When Cu at the Σ11 (332)[1-10] symmetric tilt grain boundary in bcc Mo (Γ = 1/0.93 atoms/nm²) is calculated with r²SCAN (remark: only its sign was checked against measurements), the Rice-Wang change in work of separation per solute atom, solute at its most stable site on either fracture surface (negative if embrittling) is -0.29 eV and the solute-induced change in work of separation, with the solute at its most stable site on either fracture surface is -0.05 J/m^2.

When N in the symmetric tilt Σ3(111)/[1-10] GB of fcc Rh (Γ = 1/0.75 atoms/nm²) is calculated with RPBE (remark: only its sign in r2SCAN was checked against measurements), the Rice-Wang change in work of separation per solute atom, solute at its most stable site on either fracture surface (negative if embrittling) is -2.17 eV.

We ran PBEsol on interstitial O at the coincidence interface of tetragonal MoSi2(110) with TiN(001) (Γ = 1/1.06 atoms/nm², 6:12 interface supercell, twisted by 1.7°, TiN lattice strained 2.7% and -3.8%) (remark: the same calculation in r2SCAN missed its lab check; an idealized interface, with no sites tried inside the TiN) and found that its change in ideal work of separation per segregant atom, Rice-Wang thermodynamic model, segregant on the MoSi2 fracture surface (negative if embrittling) is -1.27 eV.

We ran PBEsol on Zr solute at the Σ9(221)[1-10] STGB in fcc Cu (Γ = 1/0.77 atoms/nm²) (remark: only its sign in r2SCAN was checked against measurements) and found that its Rice-Wang change in work of separation per solute atom, solute at its most stable site on either fracture surface (negative if embrittling) is 0.31 eV.